Simulation summary

V3C [Pnma]; r2SCAN; reflectivity (450 nm) 57 %; reflectivity (550 nm) 56 %; reflectivity (633 nm) 58 %; reflectivity (650 nm) 58 %
Pd3Pt2Bi2 [C2/m]; r2SCAN; reflectivity (450 nm) 54 %; reflectivity (550 nm) 58 %; reflectivity (633 nm) 62 %; reflectivity (650 nm) 62 %
SrMg2Ag3 [P6/mmm]; r2SCAN; reflectivity (450 nm) 64 %; reflectivity (550 nm) 85 %; reflectivity (633 nm) 88 %; reflectivity (650 nm) 88 %
Sr6P2ON [C2/m]; r²SCAN+rVV10; reflectivity (450 nm) 26 %; reflectivity (550 nm) 18 %; reflectivity (633 nm) 13 %; reflectivity (650 nm) 12 %
La2Cu3Ge5 [Ibam]; r2SCAN; reflectivity (450 nm) 56 %; reflectivity (550 nm) 59 %; reflectivity (633 nm) 59 %; reflectivity (650 nm) 60 %
La3Cu4Ga2 [C2/m]; r2SCAN; reflectivity (450 nm) 50 %; reflectivity (550 nm) 59 %; reflectivity (633 nm) 63 %; reflectivity (650 nm) 63 %
K3Hg4 [Immm]; r2SCAN; reflectivity (450 nm) 26 %; reflectivity (550 nm) 24 %; reflectivity (633 nm) 42 %; reflectivity (650 nm) 47 %
La3Ir7Cu2 [R-3m]; r2SCAN; reflectivity (450 nm) 56 %; reflectivity (550 nm) 62 %; reflectivity (633 nm) 65 %; reflectivity (650 nm) 66 %
Y2ZrCu [P4/mmm]; r2SCAN; reflectivity (450 nm) 55 %; reflectivity (550 nm) 56 %; reflectivity (633 nm) 59 %; reflectivity (650 nm) 59 %
Hf2ZrTaN [P4/mmm]; r2SCAN; reflectivity (450 nm) 49 %; reflectivity (550 nm) 55 %; reflectivity (633 nm) 55 %; reflectivity (650 nm) 56 %
KTl2IrBr8 [P2/m]; r²SCAN+rVV10; reflectivity (450 nm) 17 %; reflectivity (550 nm) 13 %; reflectivity (633 nm) 16 %; reflectivity (650 nm) 16 %
BaCuIn [Pnma]; r2SCAN; reflectivity (450 nm) 56 %; reflectivity (550 nm) 53 %; reflectivity (633 nm) 55 %; reflectivity (650 nm) 56 %
Ca3Ag2In [P4/mmm]; r2SCAN; reflectivity (450 nm) 49 %; reflectivity (550 nm) 50 %; reflectivity (633 nm) 64 %; reflectivity (650 nm) 66 %
NbV2Sn [P4/mmm]; r2SCAN; reflectivity (450 nm) 54 %; reflectivity (550 nm) 57 %; reflectivity (633 nm) 59 %; reflectivity (650 nm) 60 %
Ca2Pt4ZnGe3 [P-4m2]; r2SCAN; reflectivity (450 nm) 48 %; reflectivity (550 nm) 55 %; reflectivity (633 nm) 64 %; reflectivity (650 nm) 65 %
Rb2AcTa2O7 [I4/mmm]; r2SCAN; reflectivity (450 nm) 7 %; reflectivity (550 nm) 6 %; reflectivity (633 nm) 5 %; reflectivity (650 nm) 5 %